Simulation summary

| Crystal | Symmetry | Case | Functional | Remark | Result | observed |
|---|---|---|---|---|---|---|
| tetragonal TbFe2Si2(001) slab | I4/mmm, No. 139 | non-spin-polarized | r²SCAN | - | surface energy 1.79 J/m^2 | - |
| orthorhombic SrMg2Pd | Cmcm, No. 63 | - | r2SCAN+rVV10 | - | magnetization M 0.00 μ_B/atom | - |
| Tl knocked out of GaSb at +0.3% strain | - | - | Our DFT code (PBE, frozen lattice) | - | threshold displacement energy 7.02 eV; threshold electron beam energy for displacement damage 453 keV; E_f(FP) 5.12 eV; activation energy Ea for return to the lattice site 1.90 eV | - |
| hexagonal IrB(11-21) slab | P-6m2, No. 187 | - | r2SCAN+rVV10 | - | surface energy 2.31 J/m^2 | - |
| cubic RbBF4 | P-43m, No. 215 | - | r²SCAN | - | magnetization M 0.00 μ_B/atom | - |
| tetragonal Hf4N5 | I4/m, No. 87 | - | r²SCAN | - | magnetization M 0.00 μ_B/atom | - |
| trigonal BaZnO2 | P3_121, No. 152 | - | r2SCAN+rVV10 | - | magnetization M 0.00 μ_B/atom | - |
| Nd8HgS9F8 | I4/mmm | - | r²SCAN | - | cell volume per atom 18.4 Å^3/atom | - |
| monoclinic Ba2P2O7 | C2/c, No. 15 | - | r²SCAN | - | ρ_calc 4.42 g cm⁻³; energy relative to competing phases 18 meV per atom; cohesive energy Ec 5.79 eV per atom | Ba2P2O7 (orthorhombic, Pnma): density 3.9 g/cm³ (293 K) |
| tantalum-doped WS2 with a dopant concentration of 10^19 cm⁻³, grown at 900 °C and anion share 0 | - | - | VASP (PBEsol with hybrid band edges) | an upper limit | log10 of the compensating charge density in cm⁻³ 12 | - |
| TlHCO2 | Pnna | - | r²SCAN | - | ρ_calc 5.32 g cm⁻³; energy relative to competing phases 106 meV per atom; cohesive energy Ec 4.49 eV per atom | - |
| niobium-doped WSe2 with a dopant concentration of 10^18 cm⁻³, grown at 600 °C and anion share 0.1 | - | - | Our DFT code (r2SCAN) | an upper limit | log10 of the compensating charge density in cm⁻³ 12 | - |